A Ti atom occupying a La lattice site in A-lanthanum(III) oxide (μ$_{tot}$(q = 0) = 1 μB, μ$_{tot}$(q = -1) = 0 μB, q = 0 in a metastable atomic configuration) was studied in r2SCAN meta-GGA (remark: the spin is unsure; the host also self-traps holes; such energies were too low in their lab check), where its vertical emission energy if radiative (hole capture at charge -1) equals 2.75 eV.
Within DD-r²SCAN, the Ga self-interstitial in zinc blende gallium(III) phosphide (space group F-43m) (μ$_{tot}$(q = +3) = 0 μB, μ$_{tot}$(q = +2) = 1 μB) (remark: such values missed their lab check) is found to have a vertical emission energy if radiative (electron capture at charge +3) of 1.96 eV, a vertical photoionization energy (electron release from charge +2) of 2.22 eV, a vertical emission energy if radiative (hole capture at charge +2) of 0.14 eV and a vertical photoionization energy (hole release from charge +3) of 0.40 eV.
Within HISS, an Au atom occupying a Zr lattice site in monoclinic zirconium oxide (space group P2$_{1}$/c) (μ$_{tot}$(q = -2) = 1 μB, μ$_{tot}$(q = -3) = 0 μB, q = -3 in a metastable atomic configuration) (remark: such values missed their lab check) is found to have a vertical emission energy if radiative (electron capture at charge -2) of 0.34 eV and a vertical photoionization energy (electron release from charge -3) of 3.37 eV.
Within HSE06 hybrid DFT, a complex of a Hf atom occupying an Al lattice site and interstitial H in α-aluminium oxide (μ$_{tot}$(q = +1) = 1 μB, μ$_{tot}$(q = 0) = 0 μB) (remark: one charge is never the lowest (negative U); such energies were too low in their lab check) is found to have a vertical emission energy if radiative (electron capture at charge +1) of 3.18 eV, a vertical photoionization energy (electron release from charge 0) of 6.66 eV, a vertical emission energy if radiative (hole capture at charge 0) of 1.45 eV and a vertical photoionization energy (hole release from charge +1) of 4.94 eV.
O on N's site next to a vacancy of N in wurtzite GaN (space group P63mc) (net spin 0 μB at charge +2 and 1 μB at charge +1, in a metastable form at charge +2) was studied in DD-r²SCAN (remark: the pair isn't bound at some charges; such values missed their lab check), where its vertical emission energy if radiative (electron capture at charge +2) equals 0.30 eV, its vertical photoionization energy (electron release from charge +1) equals 1.85 eV, its vertical emission energy if radiative (hole capture at charge +1) equals 1.84 eV and its vertical photoionization energy (hole release from charge +2) equals 3.39 eV.
Within r2SCAN meta-GGA, Mg on Si's site next to Ti on Si's site in 4H-SiC (space group P63mc) (on the quasi-cubic site of Si and the quasi-cubic site of Si, net spin 1 μB at charge -1 and 0 μB at charge -2) (remark: such energies were too low in their lab check) is found to have a vertical emission energy if radiative (electron capture at charge -1) of 1.46 eV, a vertical photoionization energy (electron release from charge -2) of 2.01 eV, a vertical emission energy if radiative (hole capture at charge -2) of 0.60 eV and a vertical photoionization energy (hole release from charge -1) of 1.15 eV.
Within HISS, a complex of an In atom occupying a Hf lattice site and a Nb atom occupying a Hf lattice site in monoclinic hafnium dioxide (μ$_{tot}$(q = +1) = 1 μB, μ$_{tot}$(q = 0) = 0 μB) (remark: such values missed their lab check) is found to have a vertical emission energy if radiative (electron capture at charge +1) of 4.21 eV.
A Sc atom occupying a Hf lattice site in hafnon (hafnium orthosilicate) (μ$_{tot}$(q = +1) = 2 μB, μ$_{tot}$(q = 0) = 1 μB) was studied in HISS (remark: the same atoms are lower as another defect; such values missed their lab check), where its vertical emission energy if radiative (electron capture at charge +1) equals 6.00 eV and its vertical photoionization energy (hole release from charge +1) equals 2.21 eV.
A Hf atom occupying an Y lattice site in cubic yttrium(III) oxide (space group Ia-3) (Y site, CN = 6 (O), d$_{avg}$ = 2.28 Å, M = 1 μB (q = 0), 0 μB (q = -1), metastable at q = 0) was studied in HSE06 hybrid DFT (remark: a lower electronic state was found; the host also self-traps holes; such energies were too low in their lab check), where its vertical emission energy if radiative (hole capture at charge -1) equals 4.07 eV.
A Pb atom occupying a Cd lattice site in zinc blende cadmium(II) telluride (μ$_{tot}$(q = +2) = 0 μB, μ$_{tot}$(q = +1) = 1 μB) was studied in HSE06 hybrid DFT (remark: such energies were too low in their lab check), where its vertical emission energy if radiative (electron capture at charge +2) equals 1.16 eV and its vertical photoionization energy (hole release from charge +2) equals 0.36 eV.
A vacancy of Zr in ZrSiO4 (space group I41/amd) (net spin 0 μB at charge 0 and 1 μB at charge -1, in a metastable form at charge -1) was studied in DD-r²SCAN (remark: a lower electronic state was found; one charge is never the lowest (negative U); such values missed their lab check), where its vertical emission energy if radiative (electron capture at charge 0) equals 0.95 eV, its vertical photoionization energy (electron release from charge -1) equals 7.56 eV, its vertical emission energy if radiative (hole capture at charge -1) equals 0.12 eV and its vertical photoionization energy (hole release from charge 0) equals 6.73 eV.
An Ag atom occupying a Si lattice site in α-quartz silicon dioxide (μ$_{tot}$(q = +1) = 2 μB, μ$_{tot}$(q = 0) = 1 μB) was studied in HISS (remark: the same atoms are lower as another defect; such values missed their lab check), where its vertical emission energy if radiative (electron capture at charge +1) equals 6.57 eV, its vertical photoionization energy (electron release from charge 0) equals 8.95 eV and its vertical photoionization energy (hole release from charge +1) equals 2.40 eV.
Within HISS, N on O's site next to a vacancy of O in beta-Ga2O3 (space group C2/m) (on the O site with 4 Ga neighbours at a mean 2.01 Å and the O site with 3 Ga neighbours at a mean 1.87 Å, net spin 1 μB at charge +2 and 0 μB at charge +1, in a metastable form at charge +1) (remark: such values missed their lab check) is found to have a vertical emission energy if radiative (electron capture at charge +2) of 1.19 eV and a vertical photoionization energy (electron release from charge +1) of 3.59 eV.
An Ag atom occupying a Ti lattice site in antiferrodistortive strontium titanium oxide (μ$_{tot}$(q = +1) = 0 μB, μ$_{tot}$(q = 0) = 1 μB) was studied in DD-r²SCAN (remark: the same atoms are lower as another defect; one charge is never the lowest (negative U); depends on the cell's size; may include a distortion of the host itself; such values missed their lab check), where its vertical emission energy if radiative (electron capture at charge +1) equals 1.49 eV, its vertical photoionization energy (electron release from charge 0) equals 3.61 eV, its vertical emission energy if radiative (hole capture at charge 0) equals 0.14 eV and its vertical photoionization energy (hole release from charge +1) equals 2.26 eV.